First-principles data

a-TiO$_{2}$ slab with 4.1 surface OH per nm², reaction O-H* + Ru(tmm)(CO)3 → O-Ru(CO)3(tmm·H)* (Ru(tmm)(CO)3 = tricarbonyl(trimethylenemethane)ruthenium) at a full inhibitor layer of butylphosphonic acid (bound by BuPO3H2 + OH* → PC4H10O3* + H2O; 3.4 per nm²), cell footprint 1.46 nm², gas pressure set to 10 Pa / transition-state theory on HSE06-D3(BJ)//r2SCAN+rVV10 (remark: not checked against measurements; from a constrained structure, not a true saddle; one patch of a glass that a learned potential made; with estimated vibrations) / log10 of the rate constant of the reaction from the adsorbed state in s⁻¹ (250 °C) -44.6
Sc-Al compound ScAl [Pm$\bar{3}$m], chlorine on the scandium site (Cl$_{\mathrm{Sc}}$) / DFT (PBEsol) (remark: not checked against measurements; may depend on the cell's size) / formation energy relative to that of Cl's most stable site (extreme Sc-rich limit, where a native defect costs no energy) 1.89 eV / formation energy relative to that of Cl's most stable site (extreme Al-rich limit, where a native defect costs no energy) 0.00 eV / formation energy relative to that of Cl's most stable site (chemical potentials midway between their two extremes) 0.93 eV